compound & space group & method & mass density [g/cm^3] & average distance from each atom to its closest neighbor [Å] & length of lattice vector a [Å] & c lattice constant [Å] & average nearest-neighbor distance at the 3-coordinate Hg site [Å] \\
\hline
sodium mercury phosphide (NaHgP) & P6$_3$mc, #186 & DFT-PBEsol & 5.577 & 2.623 & 4.327 & 9.349 & 2.508 \\